Al(CH$_3$)Cl$_2$* → Al(CH$_3$)Cl* + Cl* on Ni(111)
functional: RPBE//rev-vdW-DF2
remark: a bond is so stretched that an adsorbate may be little more than its pieces
activation energy from the adsorbed reactant: 0.02 eV

surface reaction SiH$_3$N(C(CH$_3$)(NCH(CH$_3$)$_2$))(CH(CH$_3$)$_2$)(ads) → iPr-amd(ads) + SiH$_3$(ads) on Co(0001), iPr-amd: N,N'-diisopropylacetamidinate
functional: RPBE//rev-vdW-DF2
remark: the path may rise further; it probably has a faster way to split; only an estimate, as no saddle converged; further bonds break past the saddle; the reactant is unbound in this method, so this means little
activation energy from the adsorbed reactant: 0.92 eV

reaction AlH(Me-amd)* → Al(Me-amd)* + H* on Al/Co-terminated CoAl(110), Me-amd: N,N'-dimethylacetamidinate
functional: rev-vdW-DF2
remark: this method missed its lab check
activation energy from the adsorbed reactant: 0.05 eV

HF* → F* + H* on the Si-terminated (011) facet of RhSi (MnP structure type, axes b < a < c)
functional: RPBE//rev-vdW-DF2
activation energy from the adsorbed reactant: 0.26 eV
saddle-point energy with respect to the gaseous reactant: 0.15 eV

CHNH$_2$* → CNH$_2$* + H* on Si/Ti-terminated Ti$_5$Si$_3$(0001)
functional: RPBE//rev-vdW-DF2
remark: the program warned about an electronic state; its magnetic state may differ from rev-vdW-DF2's
activation energy from the adsorbed reactant: 0.78 eV

the reaction CH2NH2* → CHNH2* + H* on Al/Ir-terminated IrAl(110)
functional: optB88-vdW//rev-vdW-DF2
remark: the same calculation in rev-vdW-DF2 missed its lab check
activation energy from the adsorbed reactant: 0.68 eV

SiHBr$_3$(ads) → SiHBr$_2$(ads) + Br(ads) on Si-terminated tetragonal MoSi$_2$(112)
functional: rev-vdW-DF2
remark: this method missed its lab check
activation energy from the adsorbed reactant: 0.37 eV
saddle-point energy with respect to the gaseous reactant: -0.14 eV

CH$_3$CH(CH$_3$)NCHCH$_3$* → CH$_3$CH(CH$_3$)NCCH$_3$* + H* on Ni/Si-terminated NiSi(111)
functional: r2SCAN+rVV10//rev-vdW-DF2
remark: the same calculation in rev-vdW-DF2 missed its lab check
activation energy from the adsorbed reactant: 0.57 eV
saddle-point energy with respect to the gaseous reactant: -1.92 eV

reaction Ru(dmbd)(CO)2* → Ru(CO)2* + dmbd* on Ru(10-11), dmbd: 2,3-dimethylbutadiene
functional: optB88-vdW//rev-vdW-DF2
remark: the same calculation in rev-vdW-DF2 missed its lab check; DFT didn't follow the whole path
activation energy from the adsorbed reactant: 0.83 eV

Si$_2$H$_6$* → SiH$_3$SiH$_2$* + H* on the Si/Ti-terminated C54-TiSi$_2$(131) surface (lattice parameters a < b < c)
functional: RPBE//rev-vdW-DF2
activation energy from the adsorbed reactant: 0.00 eV
saddle-point energy with respect to the gaseous reactant: -0.67 eV

CH$_3$N(CH$_2$)CHCN(CH$_2$)CH$_3$* ⟶ CH$_3$N(CH$_2$)CCHN(CH$_2$)CH$_2$* + H* at the Ni-terminated (100) facet of δ-phase Ni$_2$Si (lattice constants b < a < c)
functional: rev-vdW-DF2
remark: this method missed its lab check; the barrier may be too low, as DFT didn't follow the whole path
activation energy from the adsorbed reactant: 0.99 eV

reaction RhCp(CO)2* → Rh(cyclo[CCHCHCHCH])(CO)2* + H* on Rh(111) precovered with 1.3 (Cp) per nm², simulation cell of 1.57 nm² in the surface plane
functional: optB88-vdW//rev-vdW-DF2
remark: the same calculation in rev-vdW-DF2 missed its lab check on clean surfaces' barriers; it may split as it lands; the barrier may be too high, as the path starts above the reactants' lowest state
activation energy from the adsorbed reactant: 0.86 eV

Al(N(CH$_3$)$_2$)3F* → Al(N(CH$_3$)$_2$)3* + F* on the Al/Rh-terminated RhAl(110) surface
functional: optB88-vdW//rev-vdW-DF2
remark: the same calculation in rev-vdW-DF2 missed its lab check
activation energy from the adsorbed reactant: 0.91 eV

CH$_3$CO* → CH$_3$* + CO* on Pt(111)
functional: RPBE//rev-vdW-DF2
activation energy from the adsorbed reactant: 1.35 eV

SiHCl* → SiH* + Cl* step on ruthenium/silicon-terminated CsCl-type RuSi(110)
functional: RPBE//rev-vdW-DF2
remark: the saddle has no imaginary mode on a rigid slab; the top lies below the separated reactants or products
activation energy from the adsorbed reactant: 0.74 eV

the reaction MoO(PhEt)* → Mo(PhEt)* + O* on Mo(111), PhEt: ethylbenzene
functional: RPBE//rev-vdW-DF2
activation energy from the adsorbed reactant: 0.57 eV

dissociation of adsorbed CHCCHCHC into adsorbed CCHCHC and CH on the Si-terminated NbSi$_2$(10-12) surface
functional: optB88-vdW//rev-vdW-DF2
remark: the same calculation in rev-vdW-DF2 missed its lab check; the saddle has no imaginary mode on a rigid slab; the barrier may be too low, as DFT didn't follow the whole path
activation energy from the adsorbed reactant: 1.39 eV

the reaction Al(C2H5)Br* → AlBr* + C2H5* on Al-terminated Al3Ta(110)
functional: RPBE//rev-vdW-DF2
remark: the saddle has no imaginary mode on a rigid slab
activation energy from the adsorbed reactant: 0.80 eV

reaction Ta(N(CH3)2)* → Ta(CH3NCH2)* + H* on Si-terminated TaSi2(10-12)
functional: RPBE//rev-vdW-DF2
remark: the barrier may be too low, as DFT didn't follow the whole path
activation energy from the adsorbed reactant: 1.19 eV

CHNH$_2$* → CNH$_2$* + H* on Al/Ni-terminated NiAl(110)
functional: r2SCAN+rVV10//rev-vdW-DF2
remark: the same calculation in rev-vdW-DF2 missed its lab check
activation energy from the adsorbed reactant: 0.87 eV

elementary step MoOCl$_4$* + * → MoCl$_4$* + O* on Mo$_3$Si(110) with Si termination
functional: r2SCAN+rVV10//rev-vdW-DF2
remark: the same calculation in rev-vdW-DF2 missed its lab check
activation energy from the adsorbed reactant: 0.45 eV
saddle-point energy with respect to the gaseous reactant: -3.22 eV

the reaction CH3CHNCH3* → CH3CNCH3* + H* on Cu(111)
functional: RPBE//rev-vdW-DF2
remark: the reactant is unbound in this method, so this means little
activation energy from the adsorbed reactant: 1.16 eV

reaction IrCp(CO)2* → Ir(cyclo[CCHCHCHCH])(CO)2* + H* on Ir(211)
functional: r2SCAN+rVV10//rev-vdW-DF2
remark: the same calculation in rev-vdW-DF2 missed its lab check; a pose with a barely broken bond is lower; it probably has a faster way to split
activation energy from the adsorbed reactant: 0.69 eV

reaction Ti(NH3)CpCl3* → Ti(NH2)CpCl3* + H* on N/Ti-terminated TiN(100)
functional: r2SCAN+rVV10//rev-vdW-DF2
remark: the same calculation in rev-vdW-DF2 missed its lab check
activation energy from the adsorbed reactant: 0.50 eV